{"formula": "trigonal TiMoS3Se", "sg": "P3m1", "case": "-1.5% uniaxial strain along [11-20]", "xc": "DFT-LDA", "density of states within about 0.2 eV of the Fermi energy [states/eV per atom]": 0.232, "energy relative to the unstrained structure [meV atom⁻¹]": 1.736, "uniaxial normal stress (compression negative) [GPa]": -1.958}
{"formula": "cubic CoCu2", "sg": "Fm-3m", "xc": "GGA-PBEsol", "volume [Å^3/atom]": 13.4}
{"formula": "rhombohedral Co3Au3Sn2", "sg": "R3m", "case": "at 2 GPa", "xc": "DFT-LDA", "volume [Å^3/atom]": 16.0}
{"formula": "InGaS2", "sg": "R3m", "xc": "r2SCAN+D3(BJ)", "remark": "doubtful: it includes the strain energy of another functional's geometry", "formation energy [eV per atom]": -0.77}
{"formula": "Mn", "sg": "Fm-3m", "case": "at 4 GPa", "xc": "AM05", "remark": "doubtful", "density of states within about 0.2 eV of the Fermi energy [states/eV per atom]": 1.414, "mean Fermi velocity ⟨vF⟩ [10⁵ m/s]": 4.196}
{"formula": "AlBiFe2O6", "sg": "R3", "xc": "GGA-PBE", "maximum atom-resolved spin moment [μ_B]": 3.659, "mh* (harmonic average over directions) [m0]": 1.602}
{"formula": "chalcopyrite ZnSnP2", "sg": "I-42d", "xc": "GGA-PBE", "Debye temperature from elastic constants [K]": 344.9, "experiment": "Debye temperature = 352 K (chalcopyrite)"}
{"formula": "WMoS3Te", "sg": "P3m1", "case": "+1.5% biaxial strain in the (0001) plane", "xc": "PBE+D3(BJ)", "energy relative to the unstrained structure [meV atom⁻¹]": 6.218, "average in-plane stress (tensile positive) [GPa]": 3.458}
{"formula": "ordered BiBrCl0.5I1.5", "case": "nanosheet", "xc": "GGA-PBE", "remark": "doubtful", "electron affinity χ [eV]": 4.08}
{"formula": "Zn2STe", "sg": "R3m", "xc": "GGA-PBEsol", "volume [Å^3/atom]": 23.5}
{"formula": "Pt4Na7Sb", "sg": "R3", "xc": "PET-MAD-S 1.6 (machine-learned potential)", "softest optical mode frequency at q = 0 (negative if unstable) [cm⁻¹]": 39.80}
{"formula": "tetragonal Ag3In4", "sg": "I4/mmm", "case": "-3% biaxial strain in the (001) plane", "xc": "PET-OMat-S (machine-learned potential)", "energy relative to the unstrained structure [meV atom⁻¹]": 8.737, "average in-plane stress (tensile positive) [GPa]": -1.854}
{"formula": "tetragonal HfMoSe5", "sg": "I4mm", "xc": "GGA-PBEsol", "unit cell dimension a [Å]": 6.711, "lattice parameter c [Å]": 12.27, "ρ_calc [g cm⁻³]": 4.023, "average nearest-neighbor distance ⟨dNN⟩ [Å]": 2.396, "d_min(Se–first shell) [Å]": 2.338, "first-shell Se bond distance (max.) [Å]": 2.525}
{"formula": "diindium triselenide", "case": "nanosheet", "xc": "GGA-PBE", "average nearest-neighbor distance ⟨dNN⟩ [Å]": 2.737, "thickness t measured between outermost atomic centres [Å]": 6.457, "unit cell dimension a [Å]": 4.007, "mean bond length between the In site and its 6 nearest neighbours [Å]": 2.830}
{"formula": "trigonal EuAl2Si2", "sg": "P-3m1", "case": "+1.5% uniaxial strain along [0001]", "xc": "WC", "remark": "doubtful", "density of states within about 0.2 eV of the Fermi energy [states/eV per atom]": 0.545, "spin polarisation near the Fermi level [%]": 73.08}
{"formula": "rhombohedral Zn2SbBr", "sg": "R-3m", "xc": "PET-OMat-S (machine-learned potential)", "volume [Å^3/atom]": 24.2}
{"formula": "monoclinic TiSiN2O", "sg": "Cc", "case": "at 8 GPa", "xc": "r²SCAN", "first-shell O bond distance (max.) [Å]": 1.813, "relative volume variation [%]": -10.95}
{"formula": "HfNb2CN2", "sg": "P-3m1", "xc": "GGA-PBEsol", "density of states within about 0.2 eV of the Fermi energy [states/eV per atom]": 0.360, "Drude plasma energy ħω_p averaged over directions [eV]": 7.237, "basal-plane Drude plasma energy ħω_p [eV]": 7.417, "c-axis Drude plasma frequency [eV]": 6.865, "orientation-averaged ρλ product [10⁻¹⁶ Ω m²]": 7.563, "ρλ perpendicular to the c-axis [10⁻¹⁶ Ω m²]": 7.232}
{"formula": "BiSbSTe2", "case": "nanosheet, -0.5% biaxial strain in its plane", "xc": "CHGNet 0.3.0 (machine-learned potential)", "energy relative to the unstrained structure [meV atom⁻¹]": 0.111, "average in-plane stress (tensile positive) [N/m]": -0.113}
{"formula": "rhombohedral ordered In0.5Ga1.5O3", "sg": "R3", "case": "+1.5% biaxial strain in the (0001) plane", "xc": "CHGNet 0.3.0 (machine-learned potential)", "energy relative to the unstrained structure [meV atom⁻¹]": 4.835, "average in-plane stress (tensile positive) [GPa]": 4.628}
{"formula": "trigonal ordered In0.5Ga0.5S0.25Se0.75", "sg": "P3m1", "xc": "HSE06@PBE", "computed direct gap Eg,dir [eV]": 1.326}
{"formula": "copper", "xc": "GGA-PBEsol", "unit cell dimension a [Å]": 3.566, "ρ_calc [g cm⁻³]": 9.307, "average nearest-neighbor distance ⟨dNN⟩ [Å]": 2.522, "d_min(Cu–first shell) [Å]": 2.522, "first-shell Cu bond distance (max.) [Å]": 2.522, "experiment": "a = 3.62 Å (fcc, 300 K), density = 8.93 g/cm³ (cubic, 298 K)"}
{"formula": "trigonal Sc2AlN3", "sg": "P-3m1", "xc": "GGA-PBEsol", "elastic constant C33 [GPa]": 482.8, "elastic constant C44 [GPa]": 146.5, "ν_VRH": 0.217, "aggregate compressional wave velocity VP [km s⁻¹]": 10.05, "transverse sound velocity vt of the polycrystalline aggregate [km s⁻¹]": 6.042, "Debye temperature from elastic constants [K]": 916.3}
{"formula": "PbFI", "case": "sheet, +0.75% biaxial strain in its plane", "xc": "vdW-DF-cx", "remark": "without LO-TO splitting", "highest optical phonon frequency at Γ [cm⁻¹]": 334}